Formula, Space group, Case, Functional, M_tot(host cell + one H atom) − M_tot(host cell) [μB]
Fe2P-type Pd2Si, -, interstitial hydrogen atom, r²SCAN, 0.00
trigonal MoHf2C3, "P-3m1, no. 164", interstitial hydrogen atom, r²SCAN, 0.00
LaMgPd, P-62m, interstitial H, r²SCAN, 0.00
LaMg2Pd, Cmcm, interstitial H, r²SCAN, 0.00